r2SCAN run on Ca3N2 (100) surface (space group C2/m), film 12.1 angstroms in thickness finished: calculated band gap = 0.73 eV; vs experiment: bulk Ca3N2 (α, anti-bixbyite, Ia-3): band gap 1.55 eV
PBEsol+DMFT run on Mn5Co (space group P-62m) finished: calculated band gap = 0.00 eV
HSE06 run on FeN4 (space group P-1), (110) surface, 3.6 Å film finished: calculated band gap = 1.07 eV
HSE06 run on NbP2 (110) surface (space group C2/m), film 9.0 angstroms in thickness finished: calculated band gap = 0.00 eV
HSE06 run on C4Ta2TiW, (100) thin film, thickness ≈ 9 Å, Zr substituted for the outermost Ti finished: calculated band gap = 0.00 eV
optB88-vdW run on TiV5W6 (001) surface (space group Immm), film 19.5 angstroms in thickness finished: calculated band gap = 0.00 eV
sX-LDA run on RbSnCl2I (space group P-1), (110) surface, 18.4 Å film finished: calculated band gap = 3.10 eV
HSE06 run on ScAlO3 (space group P21/m), (010) surface, 9.7 Å film finished: calculated band gap = 4.97 eV
HISS run on F4O2Rb2Te, (110) thin film, ~10 Å thick ({10-10} of the parent hexagonal lattice), outermost Rb replaced by Cs finished: calculated band gap = 6.08 eV
HSE06 run on C2GeSi3 (space group Cmc21) finished: calculated band gap = 1.86 eV
WC run on CdHg2S3 (100) surface (space group Imm2), film 8.3 angstroms in thickness finished: calculated band gap = 1.21 eV
optB88-vdW run on GeRu3Si2Ta3 (space group P-62m) finished: calculated band gap = 0.00 eV
HSE06 run on AuAg2In (space group I-4m2), (100) surface, 4.2 Å film finished: calculated band gap = 0.00 eV
HSE06 run on Al3IrNb2 (space group P63/mmc) finished: calculated band gap = 0.00 eV
HSE06@PBE run on Ca2OS3Zn2 (space group Pmm2) finished: calculated band gap = 2.69 eV
HSE03 run on HfS2Se2V, two-dimensional crystal finished: calculated band gap = 0.00 eV